First-principles data

## CuKI₃ (#12)
DFT (r2SCAN) results
E_form: -0.74 eV atom⁻¹

## layered lithium chromium oxide (#166)
PBEsol+U+V results
d-projected weight at the valence-band maximum (VBM) within PBEsol+U+V: 24 %
mean U_LR: 6.19 eV
linear-response inter-site V averaged over the ligands: 0.93 eV

## Na4Co5S10 (C2/m)
DFT (r2SCAN) results
E_form: -0.76 eV atom⁻¹

## PbHgSr (#186)
DFT-PBE results
E_form: -0.48 eV atom⁻¹

## ordered Ba₀.₆Sr₀.₄F₂ (#166)
DFT-PBEsol results
net spin moment: 0.00 μB/atom

## Cu₂CaO₄ (#88)
DFT (r2SCAN) results
E_form: -1.50 eV atom⁻¹

## Mg₇Y₂S₁₀ (#12)
hybrid DFT (HSE06) results
mean atomic volume: 19.6 Å3/atom

## Rb₂SF₆ (#7), compare: mixture
BEEF-vdW results
remark: relaxed again to a volume 10% larger than its try's
E_f (BEEF-vdW): -2.190 eV atom⁻¹
σ(ΔEf) over the BEEF-vdW ensemble: 0.155 eV atom⁻¹
spread in the energy relative to the mixture of competing phases: 7 meV/atom
fraction of the ensemble in which it is lower in energy than the mixture of competing phases: 0.0 %